Simulation summary

When CdHg₆SeTeS₅ in Cm is calculated with DFT (LDA) (remark: doubtful: it includes the strain energy of another functional's geometry), the energy of mixing from CdHg6SeTe6 and CdHg6SeS6 in the Imm2 structure is 6.674 meV/atom.
When CdHg₆SeTe₄S₂ in Cm is calculated with hybrid DFT (HSE06), the energy of mixing from CdHg6SeTe6 and CdHg6SeS6 in the Imm2 structure is 12.88 meV/atom.